Simulation summary

Within BEEF-vdW, Hf4Pt3Au in Pm is found to have an electronic density of states near the Fermi level (within about 0.2 eV) of 0.519 states/eV per atom.

cubic In3IrMg in Pm-3m (lattice fixed to that of CoMgIn3) was studied in DFT (LDA), where its electronic density of states near the Fermi level (within about 0.2 eV) equals 0.428 states/eV per atom.

Within MS2, hexagonal PW in P6_3/mmc is found to have an electronic density of states near the Fermi level (within about 0.2 eV) of 0.788 states/eV per atom.

LaPdSi2 in Cmcm (+1.5% biaxial strain in the (001) plane) was studied in hybrid DFT (HSE06) (remark: doubtful: the k-mesh, or the interpolation on it, may be too coarse), where its electronic density of states near the Fermi level (within about 0.2 eV) equals 0.348 states/eV per atom.

HfCoNi4 in F-43m was studied in DFT (r2SCAN), where its electronic density of states near the Fermi level (within about 0.2 eV) equals 0.633 states/eV per atom, its spin polarization near the Fermi level equals -42.12 % and its largest on-site spin moment equals 1.802 Bohr magnetons.

trigonal CSiTiV in P-3m1 (-1.6% uniaxial strain parallel to [0001]) was studied in HSE12s, where its electronic density of states near the Fermi level (within about 0.2 eV) equals 0.317 states/eV per atom, its strain-induced change in total energy equals 2.914 meV per atom and its σ (uniaxial, tension positive) equals -4.847 GPa.

Within DFT (r2SCAN), cubic RuZn7 in Fm-3m (-1% uniaxial strain parallel to [001]) is found to have an electronic density of states near the Fermi level (within about 0.2 eV) of 0.464 states/eV per atom and a σ (uniaxial, tension positive) of -1.014 GPa.

YLaAl4 in F-43m was studied in AM05, where its electronic density of states near the Fermi level (within about 0.2 eV) equals 0.668 states/eV per atom.